{"formula": "Li2MnNiF7", "sg": "#74", "xc": "PBE+U", "maximum local spin moment [μB]": 3.850}
{"formula": "PbMnAs2", "sg": "#160", "case": "at 4 GPa", "xc": "PBEsol", "magnetic moment per atom [μB per atom]": 0.88}
{"formula": "ordered Ga0.5Al0.5Sb", "sg": "#8", "xc": "r²SCAN", "V/N [Å³/atom]": 29.2}
{"formula": "Ge3BiGaTe6", "sg": "#160", "case": "under biaxial strain of +1.2% in the (0001) plane", "xc": "rev-vdW-DF2", "a-axis length [Å]": 4.246, "unit-cell parameter c [Å]": 61.51, "mass per unit volume [g/cm3]": 6.548, "mean nearest-neighbour distance [Å]": 2.908, "smallest first-neighbour distance of germanium [Å]": 2.838, "distance from Ge to its farthest first-shell neighbor [Å]": 3.175}
{"formula": "Co3Pd", "sg": "#12", "case": "spin-restricted", "xc": "PBE", "remark": "doubtful: it includes the strain energy of another functional's geometry", "E − E(FM start) [meV per Co atom]": 373.3}
{"formula": "Hf2TiSnO8", "sg": "#71", "case": "uniaxially strained by +1.5% along [010], zero transverse strain", "xc": "rSCAN", "calculated direct gap Eg,dir [eV]": 2.266}
{"formula": "FeCo2PtNi4", "sg": "#115", "xc": "MACE-MPA-0 (machine-learned potential)", "Voigt–Reuss–Hill shear modulus [GPa]": 102.8, "polycrystalline Young's modulus (Hill) [GPa]": 265.2, "C11 [GPa]": 301.6, "C12 [GPa]": 162.4, "C13 [GPa]": 168.8, "C33 [GPa]": 296.6}
{"formula": "Ga4Al3P7", "sg": "#160", "xc": "LDA", "mh* (harmonic average over directions) [m0]": 0.264}